First-principles data

## Ga$_{2}$O$_{3}$ in the amorphous phase, Ga atom (neighbours O at 1.86, 1.87, 1.88 and 1.90 Å; nearest metal Ga at 2.89 Å; 2.11 Å from the defect) at an O vacancy (charge +2; the missing O was bonded to 3 Ga; nearest metals Ga at 1.9 Å, Ga at 2.0 Å, Ga at 2.1 Å, Ga at 2.7 Å and Ga at 2.9 Å)
DFT (r2SCAN) results
remark: such values missed their lab check; a learned potential made the glass
nuclear quadrupole coupling constant C_Q of ⁷¹Ga: -16.7 MHz
η (EFG): 0.79

## unsupported (011) nanosheet comprising 8 cationic layers of orthorhombic Pca21-Hf$_{0.5}$Zr$_{0.5}$O$_{2}$, polar axis along [001], Hf and Zr ordered in alternate layers, 1×2 supercell, F⁻ adsorbates (positive face) paired with substitutional F_O (negative face), 3 of each per 75 Å²
r2SCAN+rVV10 results
remark: not checked against measurements; includes the effect of the field from its faces' net charge
excess energy normalised to surface area, averaged over both sides, taking the crystal and free HF and H$_{2}$O at 0 K as zero: 0.927 J m⁻²
energy with respect to the bulk monoclinic (P21/c) phase and isolated HF and H$_{2}$O molecules at 0 K: 309.6 meV per cation

## Ti in place of one Al atom 4.1 Å below the Al/Co-terminated CoAl(110) surface
r2SCAN+rVV10 on rescaled rev-vdW-DF2 geometries results
remark: the same calculation in rev-vdW-DF2 missed its lab check on pure metals; the slab may have a lower magnetic state
substitution energy of Ti for Al relative to bulk Ti and bulk Al: 0.07 eV

## 4H-SiC (P63mc), Ni on Si's site, 4H polytype, charge -2, spin 1, on the hexagonal site of Si, about C3v symmetry, nucleus: Ni with 4 C at 2.01 to 2.03 Å, part of the defect and with the most spin
DD-PBE0 on HSE06 geometries results
remark: transition-metal guests' couplings missed their lab check; much of the isotropic part may be the PAW potential's error; the orbital term is left out, and may be large
Fermi contact term for ⁶¹Ni: 32.1 MHz

## low-density amorphous structure of InGaZnO$_{4}$ at 5.53 grams per cubic centimetre, Zn atom (bonded to 4 O; 2.72 Å from the defect) at interstitial H (charge -1; as H on metal; nearest metals Zn at 1.8 Å, In at 1.9 Å, Ga at 2.6 Å, Zn at 2.7 Å and Ga at 3.4 Å)
HSE06 on r2SCAN geometries results
remark: such values missed their lab check; a learned potential made the glass; usually not the lowest form at this charge
⁶⁷Zn NMR quadrupolar coupling parameter C_Q: -12.7 MHz

## gaseous NiCl2(cod)⁺, doublet, rearranged, cation of: dichloro(1,5-cyclooctadiene)nickel
ωB97X-D3(BJ) results
vibrational zero-point energy: 5.107 eV

## gas-phase reaction Al(CF$_{3}$)Cl$_{2}$⁻ → Al(CF$_{3}$)Cl⁻ + Cl
ωB97M-V//ωB97X-D3(BJ) results
remark: not checked against measurements
reaction energy for dissociation at 0 K: 4.07 eV

## reaction InH$_{2}$(NiPr$_{2}$)(g) → InH$_{2}$(g) + NiPr$_{2}$(g)
r2SCAN-D4//ωB97X-D3(BJ) results
remark: not checked against measurements
bond dissociation energy at 0 K: 2.41 eV

## atomic H adsorbed on α-cristobalite SiO2(101) with 4.9 F per nm², coverage of 0.61 × 10¹⁴ cm⁻²
r2SCAN+rVV10 results
surface distortion energy: 0.00 eV
interaction term of the adsorption energy, with adsorbate and surface in their deformed geometries: -0.08 eV
non-local dispersion part of the adsorption energy: -0.03 eV
ΔZPE of adsorption: 0.03 eV
highest harmonic wavenumber of the adsorbate: 196 cm^-1

## monoclinic hafnium dioxide (P2$_{1}$/c, #14), N-N pair (N$_{\mathrm{O}}$–N$_{\mathrm{O}}$), charge +1, spin 1/2, on the O site with 3 Hf at a mean 2.08 Å and the O site with 3 Hf at a mean 2.08 Å, about C1 symmetry, nucleus: Hf with 6 O at 2.06 to 2.27 Å and 1 N at 2.20 Å, 3.01 Å from the atom with the most spin
hybrid DFT (HSE06) results
N↑ − N↓ in the atom's Voronoi cell: 0.031 electrons
s-orbital spin population in the atom's PAW sphere: 0.002 electrons
p-projected spin magnetization within the atom's PAW sphere: 0.003 electrons
d-projected spin magnetization within the atom's PAW sphere: 0.027 electrons

## a-InGaO (In:Ga = 1:5), O atom (neighbours Ga at 1.89 Å (which has 5 O), Ga at 2.04 Å (6 O), Ga at 2.08 Å (5 O), In at 2.09 Å (5 O); 2.72 Å from the defect) at an O vacancy (charge +1; the missing O was bonded to 2 In and 2 Ga; nearest metals Ga at 2.1 Å, In at 2.2 Å, In at 2.2 Å, Ga at 2.6 Å and Ga at 3.1 Å)
LAK on r2SCAN geometries results
remark: a learned potential made the glass; this form is never the stable one in HSE06
s-orbital spin population in the atom's PAW sphere: 0.006 electrons
p-projected spin density integrated over the atomic PAW sphere: 0.054 electrons

## the aqueous cleavage of the Zn-O bond of Zn(OH)(H2O)2-OGa(OH)2(H2O) (a cluster model of an oxide of In, Ga, Zn or Sn, such as IGZO or ITO) by oxalic acid, 3 further explicit waters, etchant at 1 mol/L, a path on which the metal first binds the new group
ωB97M-V/SMD//B3LYP-D4 results
remark: this method missed its lab check; the metal has fewer neighbors than in many solids, so may react far more easily than its film; the metal may hold too few waters; ωB97M-V's barriers on metals are below measured ones; forms with a further bridge, which can be much lower, were left out
gas-phase electronic contribution to ΔG‡ at 25 °C: 19.9 kJ mol⁻¹
continuum solvation term of the activation Gibbs energy ΔG‡ at 25 °C: 3.4 kJ mol⁻¹
ZPE contribution to ΔG‡ at 25 °C: 1.4 kJ mol⁻¹
thermal enthalpy correction to ΔG‡ (excluding ZPE) at 25 °C: -3.5 kJ mol⁻¹
entropic contribution (−TΔS‡) to the Gibbs free energy of activation at 25 °C: 6.7 kJ mol⁻¹

## gas-phase reaction WCl5(NEtMe) → WCl5 + NEtMe
a collision-limit estimate on ωB97M(2)//PBE0-D3(BJ) results
remark: not checked against measurements; spin-orbit coupling is treated only roughly
log10 of an upper bound on the high-pressure rate constant in s⁻¹ at 200 °C: -4.8
log10 of an upper bound on the high-pressure rate constant in s⁻¹ at 300 °C: -0.5
log10 of an upper bound on the high-pressure rate constant in s⁻¹ at 400 °C: 2.5

## 3C-SiC (F-43m) at a substitutional In doping level of 4.5×10²⁰/cm³ (0.926% of C sites), neutral dopants in a periodic supercell, undoped r2SCAN lattice parameters
DFT (r2SCAN) results
remark: not checked against measurements
average relative lattice constant change expected on relaxing the supercell: 0.333 %
linear lattice strain per unit dopant concentration: 7.43 Å^3
calculated band gap change due to dopant-induced lattice strain alone: 0.006 eV

## GaEt3 adsorbed on Si0.5Ge0.5(100)-(2×1), with one Cl on each dimer atom, coverage 0.82 per nm², reacted: split into GaC4H10Cl (with Cl from the surface, on Cl) and C2H5 (on Ge), 1 Ga-C bond opened
r2SCAN+rVV10 results
remark: not checked against measurements; one random arrangement of the alloy; other products may be lower
adsorption energy with surface reaction, referenced to the gas-phase molecule (exothermic negative): -1.58 eV

## gas-phase electron–WF$_{2}$Cl collision process yielding the WF$_{2}$⁺ fragment ion, a neutral Cl atom and 2 free electrons
ωB97M-V//ωB97X-D3(BJ) results
remark: not checked against measurements
thermochemical reaction threshold ΔE(0 K): 12.57 eV

## bare Ru(0001), reaction C2H5O* → C2H4O + H* at a full inhibitor layer of ethanol (bound by EtOH → C2H5O* + ½ H2; 5.7 per nm²), 1.57 nm² cell
r2SCAN+rVV10 results
QTAIM charge of the reacting C atom at the transition state: 0.46 e
QTAIM charge of the reacting O atom at the transition state: -1.07 e
QTAIM charge of the reacting H atom at the transition state: -0.06 e

## platinum (Fm-3m, #225), isolated 4.07 nm thick (111) slab, thickness 18 ML, temperature 300 K, current direction [1-21]
RPBE on rescaled PBEsol geometries results
remark: not checked against measurements
ballistic conductance per unit width: 90.9 G₀/nm
ballistic Landauer conductance per cross-sectional area G/A: 1.70 ×10¹⁵ S/m²
area-normalized ballistic conductance relative to bulk: 0.831
σ/σ$_{bulk}$ (same constant τ): 0.714

## Y-substituted polar orthorhombic Hf$_{0.5}$Zr$_{0.5}$O$_{2}$ with Y on 6.25% of cation sites and 1.56% of the O sites vacant to compensate it, (111) thin film under -2% biaxial strain, one quasirandom Hf$_{15}$Zr$_{15}$Y$_{2}$O$_{63}$ supercell
r2SCAN+rVV10 results
V/N$_{cation}$: 33.14 Å^3
avg. polar displacement of anions vs. ideal fluorite lattice sites: 0.279 Å
average in-plane stress (positive = tensile, negative = compressive): -7.9 GPa

## Te_Se defect in a free-standing 1T-ZrSe$_{2}$ monolayer
r2SCAN+rVV10 + spin-orbit coupling results
remark: such values missed their lab check
(2+/0) defect level above the top of the valence band: -0.56 eV
(2+/0) defect level below the bottom of the conduction band: 1.25 eV
(+2/0) charge transition level relative to the vacuum level: -6.40 eV

## reaction Ti(N(CH3)2)* → Ti(CH3NCH2)* + H* on Al-terminated Al3Ti(110)
optB88-vdW//rev-vdW-DF2 results
remark: the same calculation in rev-vdW-DF2 missed its lab check; the program warned about an electronic state; the barrier may be too low, as DFT didn't follow the whole path
reaction barrier measured from the adsorbed reactant: 0.59 eV

## the reaction CH3CC* → CH2CC* + H* on Cu(111)
r2SCAN+rVV10//rev-vdW-DF2 results
remark: not checked against measurements
reaction energy E$_{rxn}$, non-interacting separate adsorbates: 0.45 eV

## gas-phase ion-pair formation e⁻ + HfCl4(NCMe) → HfCl4⁻ + MeCN⁺ + e⁻, NCMe: acetonitrile
PBE0-D3(BJ)//ωB97X-D3(BJ) results
remark: not checked against measurements
thermochemical reaction threshold ΔE(0 K): 11.39 eV

## aqueous-phase reaction of water with SiH$_{3}$–OSiH$_{3}$ (hydrogen silsesquioxane cluster model) that breaks the Si–O bond, 3 additional explicit water molecules, pure water, associative mechanism
ωB97M-V/C-PCM//B3LYP-D4 results
remark: this method missed its lab check
Gibbs free energy of association of the separated reactants into the reactant complex at 25 °C: 31.4 kJ mol⁻¹
Gibbs free energy change for forming the intermediate adduct from the separated reactants at 25 °C: 96.4 kJ mol⁻¹
ΔG$_{PC}$ relative to isolated reactants (T = 25 °C): 30.3 kJ mol⁻¹

## the Y adatom on Al/Y-terminated D019 Al3Y(10-10), ideal cut, lowest-energy termination
DFT (r2SCAN) results
remark: this method missed its lab check on pure metals' adatoms; uses lower magnetic states in which it wasn't relaxed
migration energy barrier in the [001] direction: 1.93 eV
E$_{f}$ + E$_{m}$, diffusion ∥ [001], stoichiometric, 300 °C: 3.64 eV

## amorphous In-Ga-Zn oxide (In:Ga:Zn = 1:1:2), O atom (bonded to 1 Ga and 2 Zn; 2.79 Å from the defect) at an O vacancy (charge 0; the missing O was bonded to 2 In and 2 Zn; nearest metals Zn at 1.7 Å, In at 1.7 Å, In at 2.3 Å, Zn at 3.0 Å and Ga at 3.5 Å)
DFT (r2SCAN) results
remark: such values missed their lab check; a learned potential made the glass; the structure isn't a minimum in HSE06
oxygen-17 quadrupolar coupling C_Q: 4.68 MHz
η (EFG): 0.68

## GeSi$_{3}$ (P-4m2, #115), Si-site Cu (Cu$_{\mathrm{Si}}$), ordered alloy, Wyckoff position 2g with 2 Si and 2 Ge neighbors at an average distance of 2.38 Å
DD-RSH-CAM results
remark: may be too deep; less sure for a partly filled d or f shell; this method missed its lab check
(0/−) defect level above the top of the valence band: 0.48 eV
(0/−) defect level below the bottom of the conduction band: 0.42 eV

## PH$_{2}$(ads) → PH(ads) + H(ads) on the Rh(111) surface
harmonic transition-state theory on rev-vdW-DF2 results
remark: this method missed its lab check on barriers; the saddle is mainly another motion than the bond's breaking
log10(k$_{f}$/s⁻¹) at 200 °C: 12.2
log10(k$_{f}$/s⁻¹) at 300 °C: 12.3
log10(k$_{f}$/s⁻¹) at 400 °C: 12.4
log10 of the reverse rate constant in s⁻¹ at 300 °C, per site at unit coverages: 6.1

## the gas-phase reaction AlH2(OMe) → AlH + MeOH
CCSD(T)//PBE0-D3(BJ) results
remark: not checked against measurements
ΔH‡_298K for a single step: 296.1 kJ mol⁻¹

## wurtzite AlN, (0001) film at +1% biaxial strain, single domain
DFT-LDA results
remark: not checked against measurements
e33 piezoelectric coefficient: 1.84 C m⁻²
e31 piezoelectric coefficient: -0.61 C m⁻²
e15 piezoelectric coefficient: -0.30 C m⁻²
effective thin-film piezoelectric coefficient e$_{31}$,f: -1.22 C m⁻²

## a-In–Ga–Zn–O with cation ratio In:Ga:Zn = 2:1:3, O atom (bonded to 3 In; to 4 In without the defect; 3.48 Å from the defect) at interstitial H (charge +1; as a hydroxyl; nearest metals Zn at 2.4 Å, Zn at 2.4 Å, In at 2.7 Å, In at 2.8 Å and In at 2.8 Å)
LAK on r2SCAN geometries results
remark: such values missed their lab check; a learned potential made the glass
oxygen-17 quadrupolar coupling C_Q: 3.61 MHz

## dissociative electron attachment to gas-phase SrH yielding H⁻ and Sr
B2GP-PLYP-D3(BJ)//ωB97X-D3(BJ) results
remark: not checked against measurements
thermochemical reaction threshold ΔE(0 K): 1.08 eV